First-principles data

PBEsol ΔSCF on r²SCAN+rVV10 geometries gives a surface Al atom (bonded to 3 O, and to Cl of the adsorbate; 0.2 Å above the adsorbate-free surface's top heavy atom; one of 2 alike) beside intact adsorbed SiH2Cl2 on bare (0001) surface of α-Al2O3 (coverage 0.73 per nm²) (remark: its lab check passed, but had no case like this; at best metastable, as a reacted form is lower) an Al 2p3/2 CLS relative to the substrate component of 0.29 eV.